compound & space group & method & remark & energy relative to the composition-weighted average of VFeIrNi and NbFeIrNi in their Pmmm forms [meV per atom] & ν (Hill average) & polycrystalline longitudinal sound velocity [km s⁻¹] & transverse wave speed c_T in a polycrystalline solid [km s⁻¹] & θ_D from the mean sound velocity [K] \\
\hline
triclinic Ni3Ir3Fe3VNb2 & P-1 & GGA-PBEsol & doubtful & 10.30 & 0.277 & 5.844 & 3.247 & 462.0 \\